Computed values

A Ga atom (bonded to 4 O; 2.73 Å from the defect) at interstitial H (charge -1; as a hydroxyl; nearest metals Zn at 2.4 Å, Ga at 2.5 Å, Ga at 2.7 Å, Zn at 2.9 Å and Zn at 2.9 Å) in amorphous InGaZnO4 was studied in r²SCAN (remark: such values missed their lab check; a learned potential made the glass; it may ionize in a larger cell; metals trap two of the electrons, and in HSE06 such forms are almost never as stable as charge +1), where its ⁷¹Ga NMR quadrupolar coupling parameter C_Q equals 16.4 MHz and its electric-field-gradient (EFG) asymmetry η equals 0.73.